Ba3Zr2SnO9 (Cmmm) / DFT (PBEsol) / calculated smallest direct gap 3.682 eV
trigonal Pt₂Si₃C₃Sn₂ (#156), +1.2% equibiaxial strain in (112̄0) / rVV10 / volume 15.7 Å³/atom
γ-GeTe (#62) / DFT (LDA) (remark: doubtful) / energy of formation -0.09 eV/atom; vs experimental value: GeTe (R3m): formation enthalpy -7.8 kcal/mol (298 K)
orthorhombic Zn₃Mn (#65), cell parameters taken from MnCu₃ / DFT (PBEsol) / mean distance to the nearest neighbour 2.550 Å / mean distance from the Zn site to its 12 nearest neighbours 2.559 Å